DFT results

VSbP (Cm) by r²SCAN+rVV10 => formation enthalpy -0.49 eV per atom
Mg2Al4ZrSiN8 (Pm) by r²SCAN => formation enthalpy -1.50 eV per atom
Fe3GaO4F4 (P21/m) by r²SCAN+U => formation enthalpy -2.20 eV per atom
Nb6Si (Cmcm) by r²SCAN => formation enthalpy -0.21 eV per atom
Sr3C4Te (Immm) by r²SCAN => formation enthalpy -0.57 eV per atom
Ti5WB9 (Cmcm) by r²SCAN => formation enthalpy -1.01 eV per atom
Cu3CoFe8O16 (Pmna) by r²SCAN => formation enthalpy -1.41 eV per atom
Sr27Se20S6 (Immm) by r²SCANh => formation enthalpy -2.38 eV per atom
Ni3CuGe3Si (Pm) by r²SCAN+rVV10 => formation enthalpy -0.20 eV per atom
Ga2MoO5 (P-1) by r²SCAN => formation enthalpy -2.05 eV per atom
Cu3MnTc4O12 (Im-3) by r²SCAN+U+rVV10 => formation enthalpy -1.47 eV per atom
Zr2Zn2Sn (Cm) by r²SCAN => formation enthalpy -0.43 eV per atom
LaCu3O2(CO3) (Pmn21) by r²SCAN+rVV10 => formation enthalpy -1.63 eV per atom
CuS (R-3m) by r²SCAN+rVV10 => formation enthalpy -0.29 eV per atom [expt.: CuS (P63/mmc): formation enthalpy = -53.1 kJ/mol (298 K)]
MnAuSi2 (P4/mmm) by r²SCAN => formation enthalpy -0.12 eV per atom
Ag2CoGe2Te5 (Pmma) by r²SCAN+rVV10 => formation enthalpy 0.06 eV per atom
DyMn4Si2 (P42/mnm) by r²SCAN => formation enthalpy -0.49 eV per atom
Ti2Ni3As4 (P63mc) by r²SCAN+rVV10 => formation enthalpy -0.55 eV per atom
Ba2ZnSe3 (P4/nmm), without spin polarization by r²SCAN => formation enthalpy -1.79 eV per atom
ThTi6N2 (P21212) by r²SCAN => formation enthalpy -0.94 eV per atom
TiCrPt4 (Pmmm) by GGA-PBEsol => formation enthalpy -0.57 eV per atom
K3Mn5Al2Ge2O18 (P21) by r²SCAN+rVV10 => formation enthalpy -2.27 eV per atom
BiHg3Se3SBr (P63mc) by r²SCAN+rVV10 => formation enthalpy -0.33 eV per atom
LaCo2AlO5 (P-1) by r²SCAN+U => formation enthalpy -2.56 eV per atom